First-principles data

- ordered GaP$_{0.4}$As$_{0.6}$ (I$\bar{4}$m2): DFT (PBEsol) G$_{H}$ 47.21 GPa, E$_{VRH}$ 117.2 GPa, elastic constant C$_{11}$ 147.5 GPa, elastic constant C$_{12}$ 26.15 GPa, elastic constant C$_{13}$ 53.64 GPa
- Zr$_{2}$Si (zirconium silicide) (P6$_{3}$/mmc): r2SCAN meta-GGA (remark: doubtful) ħω_p,ab 1.621 eV, basal-plane ρλ 67.27 10⁻¹⁶ Ω m², bulk resistivity × MFP, c direction 25.84 10⁻¹⁶ Ω m²
- CaLaAgSeTe$_{2}$ (Cmcm): HSE06 hybrid DFT formation energy from the elements -1.49 eV per atom
- SrAlGaB$_{2}$O$_{7}$ (R3): optB88-vdW atomic volume 14.5 Å³/atom
- CdCoCu$_{4}$O$_{6}$ (cadmium cobalt copper oxide) (Pmm2): DFT (PBEsol) (remark: not the ground state) mass density 6.661 g/cm3, mean NN distance 1.935 Å, unit-cell parameter b 9.766 Å
- LaBiO$_{4}$ (lanthanum bismuth oxide) (I4$_{1}$/a): DFT-LDA atomic volume 14.2 Å³/atom
- La2Ni2Zn (C2/m): DFT (PBEsol) a-axis length 6.915 Å, unit-cell parameter b 8.366 Å, unit-cell parameter c 4.323 Å, mass density 7.824 g/cm3, mean NN distance 2.685 Å, avg. distance from Ni to its 10 NNs 2.839 Å
- NaSbF₆ (R-3), on the lattice of NaBiF6: PBEsol+D3(BJ) m$_{e}$* 0.88 mₑ
- TiZr$_{2}$S$_{3}$Se$_{3}$ (P3m1): SCAN (remark: doubtful: it includes the strain energy of another functional's geometry) formation energy from the elements -1.55 eV per atom
- ordered Ba$_{0.75}$Ca$_{0.25}$Te (P4/mmm): DFT-LDA formation energy from the elements -1.73 eV per atom
- CoSc$_{3}$N (cobalt scandium nitride) (Pm$\bar{3}$m): r2SCAN meta-GGA (remark: doubtful) total magnetic moment per atom 0.12 Bohr magnetons per atom
- Ba$_{5}$Sb$_{2}$OS (P4/mmm): DFT (PBEsol) bulk modulus K 39 GPa